DFT results

formula; space group; case; theory; remark; result
Pd5SiSn; R3m; at 4 GPa; PBE; -; "volumetric mass density 10.14 g cm⁻³; nearest-neighbor distance averaged over all atoms 2.533 Å; min. Si–1NN distance 2.315 Å; maximum first-shell Si–neighbour separation r_max 2.714 Å; volume change -5.718 %"
SnGe8Si; Cm; +1.5% biaxial strain in the (001) plane; PBE; -; computed energy gap 0.00 eV
CdMnTe2; R3m; -; r²SCAN; "not the ground state; doubtful: it includes the strain energy of another functional's geometry"; E_f -0.57 eV per atom
Cu4PbP10; R3m; -; PET-MAD-S 1.6 (machine-learned potential); -; average volume per atom 18.7 Å³/atom